Simulation summary

Task: estimate the r²SCAN result for Te on As's site next to Zn on Ga's site in zinc-blende GaAs in F-43m (charge 0) (remark: such values missed their lab check, which had only other elements; one k-point can split like atoms by about 0.3 eV).
Answer: initial-state Ga 2p binding-energy shift from the perfect crystal (mean over 3 atoms 3.4 Å from the defect's centre) 0.21 eV, initial-state Ga 2p binding-energy shift from the perfect crystal (mean over 5 atoms 4.2 Å from the defect's centre) -0.06 eV and initial-state Ga 2p binding-energy shift from the perfect crystal (mean over 3 atoms 5.0 Å from the defect's centre) -0.12 eV